Calculated properties

3C-silicon carbide, C-site B next to a C monovacancy, 3C polytype, charge 0, spin 1/2, about Cs symmetry, nucleus: Si with 2 C at 1.86 to 1.87 Å and 1 B at 1.92 Å, 3.0 Å from the atom with the most spin; HSE06 (remark: the isotropic part lacks core polarization); ²⁹Si principal hyperfine coupling constant (smallest in magnitude): -84.2 MHz; middle principal silicon-29 HFC value by magnitude: -86.5 MHz; ²⁹Si principal hyperfine coupling constant of largest magnitude: -124 MHz